DFT results

We ran DFT-r2SCAN on In2S5Sn [P1] and found that its volume is 29.8 Å³/atom.

We ran DFT (LDA) on AlPd8 [I4/mmm] (remark: doubtful) and found that its density of states within about 0.2 eV of the Fermi level is 1.070 states/eV per atom.

When Al5As2InNP3 [Pm] is calculated with DFT-r2SCAN, the hole mass (harmonic mean over directions) is 0.296 m_e, the shear modulus (Hill average) is 41.78 GPa, the Young's modulus (Hill average) is 108.1 GPa, the Poisson's ratio (Hill average) is 0.293 and the Vickers hardness (empirical estimate) is 6.309 GPa.

When HfN4Nb3 [C2/m] is calculated with DFT-r2SCAN, the density of states within about 0.2 eV of the Fermi level is 0.340 states/eV per atom.

We ran PBEsol+DMFT on CuNiSn2 [P21/m] and found that its largest lasting moment of a d shell in the paramagnet is 0.031 μB, its largest instantaneous moment of a d shell is 0.949 μB and its mass enhancement of the quasiparticles is 1.104.

We ran DFT-r2SCAN on Ge3Ta5Ti [R3] (-0.8% biaxial strain parallel to (0001)) and found that its volume is 17.8 Å³/atom.

When ordered HgSe0.8Te0.2 [R3m] (+3% biaxial strain parallel to (0001)) is calculated with DFT-r2SCAN, the strain normal to the (0001) plane is -2.521 %.

We ran r2SCANh on HgPbS2 [I-42d] and found that its calculated band gap is 1.77 eV.

We ran PET-OMat-S (machine-learned potential) on AgCu2Ru [P2/m] ((001) biaxial strain, ε∥ = +3.6%, ε⊥ = 0) and found that its energy relative to the unstrained cell is 38.81 meV/atom and its mean in-plane stress, positive in tension is 11.27 GPa.

We ran BEEF-vdW on CoNi2Ru [Pm] and found that its calculated band gap is 0.00 eV.

We ran DFT-HSE06 on GaInLa [P63/mmc] and found that its density of states within about 0.2 eV of the Fermi level is 0.393 states/eV per atom.

When CoGaRuTa [F-43m] (-2% biaxial strain parallel to (111)) is calculated with DFT-PBEsol, the orbital moment of the most magnetic element is 0.034 μB, the energy relative to the unstrained cell is 15.23 meV/atom and the mean in-plane stress, positive in tension is -8.700 GPa.